{"formula": "4H-SiC", "case": "H in an interstitial position adjacent to a Ge atom occupying a Si lattice site (Hᵢ–Ge(Si)), Si k-site, spin moment 0 μB at q = +1, 1 μB at q = 0, not the ground-state structure at q = +1 but a metastable one", "xc": "HISS", "remark": "one charge is never the lowest (negative U); one vibration describes it poorly; from an extrapolated curve; such barriers missed their lab check, and real ones can be far lower", "classical barrier to electron trapping by the defect in charge state +1, from configuration-coordinate curves [eV]": 0.21, "Marcus barrier height for electron trapping at the defect with charge +1 [eV]": 0.21, "Marcus barrier for valence-band hole capture by the 0 charge state [eV]": 0.02}
{"formula": "beta-Ga₂O₃", "sg": "#12", "case": "Au atom occupying a Ga lattice site (Au(Ga)), Ga site with 6 O ligands, mean bond length 2.00 Å, net spin moment 0 μB when the charge is +2 and 1 μB when it is +1", "xc": "HSE06", "remark": "from an extrapolated curve; such barriers missed their lab check, and real ones can be far lower", "classical barrier to electron trapping by the defect in charge state +2, from configuration-coordinate curves [eV]": 0.68}